In2PSb (space group P3m1), (11-20) surface, 8.9 Å film | PET-OMAD-S+D3(BJ) (machine-learned potential) | surface formation energy: 0.63 J/m2
MnFe6 (space group C2/m) | r2SCAN meta-GGA (remark: doubtful: it includes the strain energy of another functional's geometry) | formation energy from the elements: 0.12 eV per atom
HfZrO4 (space group P21/m) | HSE06@PBE | calculated direct band gap: 6.341 eV
PbCl2-type BaCl2 | HSE06@PBE | calculated largest gap near EF: 6.321 eV | calculated E_gap (HOMO-LUMO): 6.321 eV
LaYAuCuO4 (space group P-6m2), Mn_Cu, on 1 of 6 sublattice sites | DFT (PBEsol) | lattice constant a: 3.690 Å | lattice parameter c: 23.12 Å | mean dopant-site bond length (CN = 2): 1.821 Å | relative change in volume per atom: 0.256 %
TaNbC (space group P3m1), (11-20) facet, slab thickness = 4.7 Å | DFT (PBE) | vacuum work function: 3.53 eV
CaMg2Bi2 (space group P-3m1), (11-20) facet, slab thickness = 9.5 Å | HSE06@PBE | E_vac − E_VBM: 4.30 eV
GaAl5As6 (space group Pmm2) | HSE06@PBE | calculated VBM–CBM gap: 2.07 eV
PdPtAsI (space group R3m), two-dimensional structure, 2-layer | optB88-vdW | D(E) averaged from about 0.2 eV below to about 0.2 eV above EF: 0.414 states/eV per atom
Li2Ag3Au3 (space group P-6m2) | DFT (PBEsol) | D(E) averaged from about 0.4 eV below to about 0.4 eV above EF: 0.267 states/eV per atom
Ru2IrNiSi8 (space group P2/m) | PET-OMat-S (machine-learned potential) | volume per atom: 14.9 Å³/atom
AuAg (space group R-3m), (11-20) facet, slab thickness = 5.8 Å | SevenNet-0 (machine-learned potential) | surface formation energy: 0.88 J/m2
ordered YBiSe1.5Te1.5 (space group Cm), two-dimensional structure, 1 ML | DFT-LDA (remark: doubtful) | E_vac − E_VBM: 5.10 eV
rock-salt SnTe (space group Fm-3m) | r2SCAN meta-GGA | calculated E_gap (HOMO-LUMO): 0.141 eV
BaSrTi2O6 (space group P4mm), neutral O vacancy (site 1 of 4), 30-atom cell, from the pure elements | MACE-MPA-0+D3(BJ) (machine-learned potential) | formation enthalpy: 5.23 eV
SnGeSi (space group P3m1), Bi_Sn (next to 4 Si), on 1 of 8 sublattice sites | TPSS | D(E) averaged from about 0.4 eV below to about 0.4 eV above EF: 0.200 states/eV per atom